Crystal & System & Functional & Remark & Result \\
\hline
Mo_2 cluster on Si(111):H with each top-layer Si atom bonded to one H & lowest form found, including any reaction with the surface & DFT (PBEsol) & the same calculation in r2SCAN+rVV10 missed its lab check; it reacts with the surface, and a lower structure may well be missing & energy released per atom when isolated adatoms aggregate into the cluster (positive if exothermic) 0.01 eV; excess energy per atom relative to the bulk metal 2.71 eV; per-atom atomization energy of the supported cluster, to free atoms and the bare surface 4.41 eV \\
Cu4 supported on trimethylsilylated α-cristobalite SiO2(101) with OSiMe3 and OH surface densities of 2.4 and 2.4 nm⁻², respectively & lowest form found, unreacted with the surface & rev-vdW-DF2 & the same calculation in r2SCAN+rVV10 missed its lab check; an atom lies within the surface; may include a change of the surface itself; includes the cost of raising sunken adatoms to the surface & energy released per atom when isolated adatoms aggregate into the cluster (positive if exothermic) 1.43 eV; energy required to detach a single atom from the cluster onto the bare surface as an isolated adatom 2.22 eV \\
a 6-atom Al cluster on bare TiN(100) & lowest form found, unreacted with the surface & RPBE & the same calculation in r2SCAN+rVV10 missed its lab check & energy released per atom when isolated adatoms aggregate into the cluster (positive if exothermic) 0.62 eV; excess energy per atom relative to the bulk metal 0.44 eV; per-atom atomization energy of the supported cluster, to free atoms and the bare surface 2.72 eV; fragmentation energy into adsorbed clusters of 4 and 2 atoms 0.54 eV; fragmentation energy into adsorbed clusters of 3 and 3 atoms 1.02 eV \\